{"formula": "C₁₈H₁₄N₂S₄", "sg": "P2₁/c, no. 14", "case": "-1% biaxial strain in the (100) plane", "xc": "DD-r2SCANH", "theoretical E_g [eV]": 3.82}